r2SCAN+rVV10 run on a shorted capacitor of tetragonal (P4mm) PbZr0.5Ti0.5O3 (001) between Pt(001) electrodes, 17 cation planes thick, ending in PbO, ordered alloy, fcc Pt strained to fit the film, abrupt single-domain model, planes counted from the interface that the polarization points away from (remark: not checked against measurements) finished: layer-averaged cation Bader charge (cation layer 1) = 1.39 e, layer-averaged cation Bader charge (cation layer 2) = 2.45 e, layer-averaged cation Bader charge (cation layer 3) = 1.40 e, layer-averaged cation Bader charge (cation layer 4) = 2.46 e, layer-averaged cation Bader charge (cation layer 5) = 1.40 e, layer-averaged cation Bader charge (cation layer 6) = 2.46 e
ωB97M-V//ωB97X-D3(BJ) run on gaseous RhCl(CO)3, name: tricarbonylchlororhodium finished: contribution of carbon 2p atomic orbitals to the molecular orbital holding the excess electron in the relaxed anion = 30 %, contribution of rhodium 4d atomic orbitals to the molecular orbital holding the excess electron in the relaxed anion = 29 %, contribution of oxygen 2p atomic orbitals to the molecular orbital holding the excess electron in the relaxed anion = 13 %, contribution of carbon 2s atomic orbitals to the molecular orbital holding the excess electron in the relaxed anion = 12 %, contribution of chlorine 3p atomic orbitals to the molecular orbital holding the excess electron in the relaxed anion = 9 %, proportion of the added electron's orbital lying outside the occupied shells of the free atoms at the optimized anion geometry = 7 %
rev-vdW-DF2 run on α-cristobalite SiO₂(101) with a single-silanol density of 4.9 nm⁻², band of the O-C stretch of CH3 bonded to O (mixed with the Hf-O stretch of O bonded to C and Hf; the highest in wavenumber of 3 such; one mode per cell) at the reacting site after the step O-H* + Hf(OMe)4 → O-Hf(OMe)3* + MeOH, computational cell 1.6 nm² in area (remark: the product may have lower forms) finished: mean length of the bonds involved in the stretch = 1.403 angstrom
PBEsol ΔSCF on r2SCAN+rVV10 geometries run on non-crystalline InGaZnO₄ carrying 6.9 OH per nm² of surface, N atom (in C6H18HfN3; bonded to 2 C and Hf; one of 2 alike) of the adsorbed product of the step O-H* + Hf(NMe2)4 → O-Hf(NMe2)3* + HNMe2, coverage 0.86 × 10¹⁴ cm⁻² (remark: not checked against measurements; one small patch, and a learned potential made the glass; the surface is metastable, as it has a lower form; the product may have lower forms) finished: N 1s BE shift from N attached to 2 C and one Hf in TDMAHf vapor = -0.61 eV
scalar-relativistic CCSD(T) run on free pair of neutral manganese and antimony atoms, most stable electronic state found, E = 0 for the dissociated atoms (remark: not checked against measurements) finished: potential energy of interaction with the atoms 2.4 Å apart = -0.303 eV
r2SCAN+rVV10 on rescaled PBEsol geometries run on ruthenium metal in P6₃/mmc, adsorbed O* on the (0001) facet, unreconstructed, B-type step (close-packed, triangular microfacet) on the vicinal (011̄9) surface, mean terrace width 10.5 Å, alternating A and B steps, one O per 8.1 Å of step edge (remark: not checked against measurements) finished: step-edge binding energy Eb (most favourable terrace site to most favourable step site, positive for attraction to the step) = 0.08 eV, change in step formation energy per unit length when O moves from a terrace site to a step site = -10 meV/Å, base-10 logarithm of the occupation of the most favourable step site relative to the most favourable terrace site (dilute Boltzmann approximation, 25 °C) = 1.3, base-10 logarithm of the occupation of the most favourable step site relative to the most favourable terrace site (dilute Boltzmann approximation, 200 °C) = 0.8, base-10 logarithm of the occupation of the most favourable step site relative to the most favourable terrace site (dilute Boltzmann approximation, 400 °C) = 0.6
rev-vdW-DF2//r2SCAN+rVV10 run on SiH(NMe2)3 adsorbed on hydroxylated α-Al2O3(0001), with 15.3 bridging OH per nm², molecular adsorption, coverage 0.73 nm⁻² (remark: not checked against measurements) finished: adsorption energy, defined as E(adsorbate/surface) − E(surface) − E(free adsorbate) = -0.77 eV
ωB97M-V/C-PCM//B3LYP-D4 run on HF-mediated Sn–O bond scission in aqueous Sn(OH)₃-OSn(OH)₂CH₃ (a molecular model of a tin-oxo photoresist), pathway with the entering group first bound to the metal, at 1 M etchant with 3 more explicit waters (remark: this method missed its lab check; rough, as its top isn't a saddle; the metal has fewer neighbors than in many solids, so may react far more easily than its film; the metal may hold too few waters; ωB97M-V's barriers on metals are below measured ones; forms with a further bridge, which can be much lower, were left out) finished: maximum Gibbs energy rise from the reactants or any minimum to a later transition state at 25 °C = 42.2 kJ/mol, lg(k/s⁻¹) per bond from Eyring theory at 25 °C and c(etchant) = 1 mol/L = 5.4